DFT results

Calculations on Cl on O's site in amorphous InGaZnO4 (at an O site originally bonded to Ga at 1.83 Å, Zn at 1.93 Å, Zn at 1.96 Å, Fermi level at the conduction band minimum, against ½Cl2 and ½O2) with HSE06 (remark: a learned potential made the glass; not checked against measurements; one site in one model; includes a lasting rearrangement of the glass) yield a charged-state formation energy (q = -1) of 3.24 eV.

With r2SCAN, we obtain for the bound F–vacancy pair, with the vacancy on the Rh site, in cubic AlRh in Pm-3m (F coordinated by 2 Al) a lowest of the three local vibrational mode energies of F (host atoms fixed) of 24 meV, a F LVM energy (middle of 3 modes, fixed host) of 26 meV and a highest of the three localised-mode energies of fluorine (frozen host) of 31 meV.

With harmonic transition-state theory on RPBE//rev-vdW-DF2, we obtain for SiFN(CH3)2 dissociation into N(CH3)2 and SiF on the Si-terminated (011) surface of PtSi (lattice axes b < a < c) a log10(k1/s⁻¹), forward step, T = 200 °C of 9.0, a log10(k1/s⁻¹), forward step, T = 300 °C of 9.8, a log10(k1/s⁻¹), forward step, T = 400 °C of 10.3 and a log₁₀(k_−1/s⁻¹), reverse step, per site with θ = 1 for each reacting adsorbate, T = 300 °C of 5.3.

With r²SCAN+rVV10, we obtain for the etch step (*Si)2(*SiF)GeF + HF(g) → (*Si)2GeF2 + *SiHF (HF breaking the Ge-Si dimer bond) on 2×1-reconstructed Si0.5Ge0.5(100) surface, one F per dimer atom (Ge site with initial d(Ge–F) = 1.74 Å and d(Ge–Si) = 2.40, 2.41, 2.46 Å, 1.22 nm² supercell) (remark: one random arrangement of the alloy) a ZPE correction to Ea (from the adsorbed state) of -0.09 eV, a ZPE(TS) − ZPE(separated reactants) of -0.01 eV, a ZPE correction to the adsorption energy before reaction of 0.08 eV and a ZPE(product) − ZPE(separated reactants) of 0.02 eV.